crystal; system; method; remark; result
the 180° domain wall on (11-20) in wurtzite AgI; the armchair inversion boundary, at +3% biaxial strain across the polar axis; PBEsol; "not checked against measurements; the functionals may have ended in unlike forms of the wall"; wall energy 33.4 mJ/m²
(100)-oriented 180° domain boundary in polar orthorhombic ZrO2, space group Pca2_1; -3% a-axis and 0% b-axis strain transverse to the polar axis, tetragonal pattern maintained, polar layers in registry; LDA on r²SCAN+rVV10 geometries; not checked against measurements; "wall energy 172.6 mJ/m²; barrier for the whole wall to move one step (with oxygen staying in its cation tetrahedron) 38.4 mJ/m²"
the 180° domain wall on (010) in polar orthorhombic (Pca21) Hf0.929Ti0.071O2; with the tetragonal pattern reversed and the polar layers in register, which is locally Pbca, one random arrangement of 168 sites; HSE06 on r²SCAN+rVV10 geometries; not checked against measurements; wall energy -12 mJ/m²
the 180° domain wall on (10-10) in wurtzite CuI; the zigzag inversion boundary IDB*; r²SCAN+rVV10; "not checked against measurements; the functionals may have ended in unlike forms of the wall; a lower form on the path isn't counted"; wall energy -16.9 mJ/m²
LiTaO3 (space group R3c), 180° domain boundary on (11-20); ferroelectric Y wall, ε_11 = ε_22 = +3% (3 ∥ polar axis); PBEsol; not checked against measurements; "wall energy 56.7 mJ/m²; barrier for the whole wall to move one step 14.2 mJ/m²; change in polarization across the wall 107.3 μC/cm²"